DFT results

With GFN1-xTB (tight binding), we obtain for Ge10SiSn (space group Pm) (+0.75% shear, axes [001] and [010]) a N(E) within ~0.4 eV of EF of 0.076 states/eV per atom, an energy difference ΔE with respect to the unstrained lattice of 0.131 meV per atom and a stress in shear of 0.224 GPa.
With PET-MAD-S 1.6 (machine-learned potential), we obtain for Cu3Ni2 (space group C2/m) (under biaxial strain of +0.75% in the (100) plane) a volume of 11.0 Å^3/atom.
With GGA-PBEsol, we obtain for Si5C4Sn (space group R3m) (at 20 GPa) a volume of 11.1 Å^3/atom.
Calculations on AlGaIn2O6 (space group R3) (under biaxial strain of -1% in the (0001) plane) with PBE0@PBE yield a computed Eg of 4.31 eV.
With PET-OMAD-S (machine-learned potential), we obtain for CuLaO4Sr (space group Cmmm) (under biaxial strain of -1.6% in the (001) plane) an energy difference ΔE with respect to the unstrained lattice of 4.360 meV per atom and a half-trace of the in-plane stress tensor (compression negative) of -3.376 GPa.
Calculations on MnFeNi6 (space group P4/mmm) with BLYP (remark: doubtful: it includes the strain energy of another functional's geometry) yield an E_form of -0.12 eV/atom.
Calculations on Al3As5Ga2 (space group R3m) with GGA-PBE yield a cell length a of 4.059 angstrom, a unit-cell edge length c of 49.67 angstrom, a crystal density of 4.182 g cm⁻³, a mean distance to the closest neighbouring atom of 2.483 angstrom, a minimum first-shell coordination distance d_min of Al of 2.481 angstrom and a maximum first-shell Al–neighbour separation r_max of 2.485 angstrom.
With GGA-PBE, we obtain for Ti3Ta3Al2C4 (space group P-3m1) (+2.4% biaxial strain in the (0001) plane, other dimensions held) a N(E) within ~0.4 eV of EF of 0.322 states/eV per atom, an energy difference ΔE with respect to the unstrained lattice of 21.05 meV per atom and a half-trace of the in-plane stress tensor (compression negative) of 10.26 GPa.